Computed values

With PBEsol+D3(BJ), we obtain for SrMgZnGa2 (I-4m2) an E_f of -0.37 eV per atom.
Calculations on SrYCuSe3 (Cmcm) with PBEsol yield an E_f of -1.58 eV per atom.
With r²SCAN, we obtain for Ta4NiPt3Si4 (P-43m) an E_f of -0.39 eV per atom.
With GAM, we obtain for Ge2ZnO2BrCl (P-1) (remark: doubtful: it includes the strain energy of another functional's geometry) an E_f of -0.98 eV per atom.
Calculations on an ultrathin sheet of ordered Sn0.5Ge0.5SSe (P21/m) (layer count 1) with r²SCAN+rVV10 yield an E_f of -0.29 eV per atom.
With MACE-MPA-0 (machine-learned potential), we obtain for HfZn3Ga3 (R-3m) an E_f of -0.18 eV per atom.
With PBEsol, we obtain for MoMnGaC (P-3m1) an E_f of -0.20 eV per atom.
Calculations on Cu2HgSiSe2Te2 (Fmm2) with r²SCAN+D3(BJ) (remark: doubtful: it includes the strain energy of another functional's geometry) yield an E_f of -0.21 eV per atom.
With PBEsol, we obtain for Co4PdNi (P-6m2) an E_f of 0.06 eV per atom.
Calculations on Ba2InGaO5 (Ima2) with PBEsol+D3(BJ) (remark: doubtful: it includes the strain energy of another functional's geometry) yield an E_f of -2.43 eV per atom.
With SevenNet-0 (machine-learned potential), we obtain for ScPdAg (Cmcm) an E_f of -0.66 eV per atom.
Calculations on ordered CaCu2Si0.5Ge0.5 (P-3m1) with r²SCAN-L (remark: doubtful: it includes the strain energy of another functional's geometry) yield an E_f of -0.29 eV per atom.